When the (20-1) Hg₂Ge₂AsP₃ surface in C2, No. 5 (top layer a half-occupied layer of P, then Hg) is calculated with r2SCAN, the E_surf is 0.7 J/m^2.
We ran RPA+ on HSE06's orbitals on He diffusing interstitially in bixbyite indium sesquioxide (net charge 0) (remark: this method missed its lab check) and found that its migration barrier in all three dimensions is 0.96 eV.
When Si diffusing interstitially in wurtzite gallium(III) nitride (doubly positive) is calculated with CCSD(T) embedded in RPA+ (remark: In r2SCAN a form with the displaced host atom further from the guest, or the host further rearranged, lies up to 0.3 eV below the lowest compact form; this method missed its lab check), the migration energy within the (0 0 1) plane is 1.19 eV.
We ran HSE06 on C replacing O in Li₂ScIO₆ in R3, No. 146 (Wyckoff position 9b at (0.01, 0.38, 0.45)) and found that its (4+/2+) thermodynamic transition level above the valence band edge is 1.46 eV, its (4+/2+) thermodynamic transition level below the conduction band edge is 3.21 eV, its (2+/0) thermodynamic transition level above the valence band edge is 2.96 eV and its (2+/0) thermodynamic transition level below the conduction band edge is 1.70 eV.
When Dy on the Rb site in RbDyO₂ (rubidium dysprosium oxide) in R-3m, No. 166 (growth conditions most conducive to defect formation) is calculated with r2SCAN with HSE06 band edges (remark: further charges may be stable), the defect formation energy at the valence band maximum (q = +2) is -4.21 eV, the defect formation energy at the valence band maximum (q = +1) is 0.12 eV, the defect formation energy at the valence band maximum (q = 0) is 5.18 eV and the defect formation energy at the valence band maximum (q = -1) is 10.09 eV.
When a neutral missing Cu atom in stannite-type copper manganese tin selenide (Cu-rich) is calculated with r2SCAN, the formation energy before geometry optimization is 0.52 eV.
We ran HSE06 on the (001) thallium tetrathiophosphate surface in Pnma, No. 62 (top layer Tl, then S, 2 S (out of PS₂), P (out of PS₂) and 2 Tl, from the bulk band edges) and found that its ionization potential (IP) is 5.8 eV.
When Mg vacancy in Mg2Si in Fm-3m is calculated with r2SCAN with HSE06 band edges, the (0/−) thermodynamic transition level above the valence band edge is 0.03 eV, the (0/−) thermodynamic transition level below the conduction band edge is 0.54 eV, the (−/2−) thermodynamic transition level above the valence band edge is 0.10 eV and the (−/2−) thermodynamic transition level below the conduction band edge is 0.46 eV.
When the (110) surface of LaAl3O6 in C2/c (ending in O over LaAlO2, from the bulk band edges) is calculated with HSE06, the ionization potential (IP) is 9.1 eV.
When the (10-11) face of Cs₃Nb₂Br₉ (cesium niobium bromide) in P6₃/mmc, No. 194 (top layer Br, then Cs) is calculated with r2SCAN+rVV10, the outward relaxation of surface Br atoms relative to the slab center is -0.06 Å.
We ran r2SCAN with HSE06 band edges on a missing Si atom in K₂Ca₆Si₄O₁₅ in P2/c, No. 13 (4g (0.22, 0.21, 0.24)) and found that its (3−/4−) thermodynamic transition level above the valence band edge is 3.73 eV and its (3−/4−) thermodynamic transition level below the conduction band edge is 2.93 eV.
We ran r2SCAN+rVV10 on chromium ditelluride in P6₃mc, No. 186 and found that its single-layer total magnetization is 2.5 μB per formula unit, its layer height h from lowest to highest nucleus is 3.36 Å, its layer-to-layer distance in the crystal is 6.30 Å and its d_min (interlayer, atom to atom) is 3.86 Å.
We ran r2SCAN on a dilute Ru solute in Ti2GeSi3 in Pmmn (remark: it replaces Si; with a chemical potential of -0.05 eV for the replaced atom) and found that its heat of solution with respect to the pure elemental solute is -0.26 eV.
When F on O's site in tetragonal BiOCl in P4/nmm is calculated with r2SCAN+rVV10 with HSE06 band edges, the (+/0) thermodynamic transition level above the valence band edge is 3.58 eV and the (+/0) thermodynamic transition level below the conduction band edge is 0.00 eV.
We ran r2SCAN on the (101) face of AgCrHfS₄ (silver chromium hafnium sulfide) in Imma, No. 74 (top layer a half-occupied layer of Cr, then Ag, from the bulk band edges) and found that its ionization potential (IP) is 5.0 eV.
When Cl replacing O in MgGa₄O₇ (magnesium gallium oxide) in C2/c, No. 15 (8f (0.1, 0.24, 0.61), growth conditions giving the lowest defect formation energy) is calculated with r2SCAN with HSE06 band edges, the defect formation energy at the valence band maximum (q = +1) is -2.13 eV and the defect formation energy at the valence band maximum (q = -1) is 6.11 eV.
We ran HSE06 on a missing Al atom in ordered Sc₀.₁₂₅Al₀.₈₇₅N in Cm, No. 8 (crystallographic site 2a located at 0.51, 0, 0.01) (remark: further charges may be stable) and found that its (3+/2+) thermodynamic transition level above the valence band edge is 1.27 eV, its (3+/2+) thermodynamic transition level below the conduction band edge is 4.11 eV, its (2+/0) thermodynamic transition level above the valence band edge is 1.36 eV, its (2+/0) thermodynamic transition level below the conduction band edge is 4.02 eV, its (0/−) thermodynamic transition level above the valence band edge is 1.71 eV and its (0/−) thermodynamic transition level below the conduction band edge is 3.67 eV.
When TaS3 in C2/m is calculated with r2SCAN+rVV10, the calculated electronic band gap E_g with SOC included is 0.00 eV. Experiment gives TaS3 (phase not stated) an optical gap of 0.16 eV (charge density wave state, full gap 2Delta, optical conductivity).
We ran r2SCAN on a neutral missing C atom in Co₃GaC (cobalt gallium carbide) in Pm-3m, No. 221 (C-rich) and found that its formation energy before geometry optimization is 0.43 eV and its change in total magnetization is -1.8 μ_B.
We ran r2SCAN on the (100) surface of SrMo6Se4S4 in P1 (ending in Sr over S) and found that its vacuum work function is 2.7 eV.
When the (010) surface of Rb2NaMnO4 in P21/m (ending in O over Rb2NaMnO2, from the bulk band edges) is calculated with r2SCAN+U, the electron affinity is 2.6 eV.
We ran r2SCAN+rVV10 with HSE06 band edges on P replacing Se in hafnium triselenide in P2₁/m, No. 11 (2e (0.61, 0.25, 0.83), under optimal growth conditions for forming this defect) and found that its E_form (E_F at midgap) is 1.56 eV.
We ran r2SCAN with HSE06 band edges on Fe replacing Sc in ScAlTeO₆ in P-31c, No. 163 and found that its (0/−) thermodynamic transition level above the valence band edge is 3.42 eV, its (0/−) thermodynamic transition level below the conduction band edge is 1.87 eV, its (−/3−) thermodynamic transition level above the valence band edge is 4.47 eV and its (−/3−) thermodynamic transition level below the conduction band edge is 0.82 eV.
When Al on Sn's site in MgHgSn2As4 in I-4 (site 2b at 0 0 0.5) is calculated with HSE06, the (0/−) thermodynamic transition level above the valence band edge is 0.01 eV and the (0/−) thermodynamic transition level below the conduction band edge is 0.44 eV.
We ran r2SCAN on a dilute Ti solute on Zr's site in rock-salt ZrN in Fm-3m (remark: with a chemical potential of -2.72 eV for the replaced atom) and found that its heat of solution with respect to the pure elemental solute is -2.32 eV.
When Ga on Al's site in Ga2AlSb3 in I-4m2 (in the growth that favours it most) is calculated with r2SCAN+rVV10 with HSE06 band edges, the E_form (E_F at midgap) is -0.03 eV.
When C replacing As in MgCuAs (magnesium copper arsenide) in P4/nmm, No. 129 (growth conditions most conducive to defect formation) is calculated with r2SCAN with HSE06 band edges, the E_form (E_F at midgap) is 3.33 eV.
We ran r2SCAN on the (101) intermetallic TiAu surface in P4/mmm, No. 123 (top layer TiAu, then TiAu) and found that its E_surf is 1.6 J/m^2.
We ran r2SCAN+rVV10 on the (0001) face of NaNdSe₂ (sodium neodymium selenide) in R-3m, No. 166 (top layer a half-occupied layer of Na, then Se) and found that its outward relaxation of surface Na atoms relative to the slab center is -0.44 Å.
We ran r2SCAN+rVV10 with HSE06 band edges on a native S interstitial in ordered ZnTe₀.₈S₀.₂ in Imm2, No. 44 (growth conditions most conducive to defect formation) (remark: further charges may be stable) and found that its defect formation energy at the valence band maximum (q = 0) is 1.82 eV, its defect formation energy at the valence band maximum (q = -1) is 3.97 eV and its defect formation energy at the valence band maximum (q = -2) is 5.22 eV.
When a native Mg interstitial in trirutile-type magnesium bismuthate is calculated with r2SCAN with HSE06 band edges (remark: further charges may be stable), the (2+/+) thermodynamic transition level above the valence band edge is 0.99 eV, the (2+/+) thermodynamic transition level below the conduction band edge is 0.05 eV, the (+/0) thermodynamic transition level above the valence band edge is 1.02 eV and the (+/0) thermodynamic transition level below the conduction band edge is 0.01 eV.
We ran r2SCAN on Ga at a substitutional site paired with Se at a substitutional site in c-silicon and found that its association energy (Ga_Si[−] + Se_Si[2+] → (Ga_Si-Se_Si)[+], energy released on pairing) is 1.38 eV and its association energy (Ga_Si[−] + Se_Si[+] → (Ga_Si-Se_Si)[0], energy released on pairing) is 0.97 eV.